{"compound": "gaseous MoH2Cl4", "system": "name: tetrachlorodihydridomolybdenum", "method": "r²SCAN-D4//ωB97X-D3(BJ)", "remark": "not checked against measurements; the neutral has a lower form; this method's vertical and adiabatic electronic energies are in an impossible order, so at least one is poor", "EA (adiabatic, to the rearranged anion) [eV]": 3.62}
{"compound": "gaseous P(OiPr)2", "system": "name: diisopropoxophosphorus", "method": "ωB97M-V//ωB97X-D3(BJ)", "remark": "not checked against measurements", "adiabatic electron affinity EA_ad [eV]": 0.62}
{"compound": "gaseous AlH(AsH3)", "system": "name: (arsine)hydridoaluminium", "method": "PBE0-D3(BJ)//ωB97X-D3(BJ)", "remark": "not checked against measurements; the neutral has a lower form; this method's vertical and adiabatic electronic energies are in an impossible order, so at least one is poor", "EA (adiabatic, to the rearranged anion) [eV]": 2.25}
{"compound": "gaseous Co(CO)2(NO)(NCMe)", "system": "name: (acetonitrile)dicarbonyl(nitrosyl)cobalt", "method": "B2GP-PLYP-D3(BJ)//ωB97X-D3(BJ)", "remark": "not checked against measurements; the ion may have a lower form", "adiabatic electron affinity (anion is a weakly bound complex of fragments) [eV]": 1.02}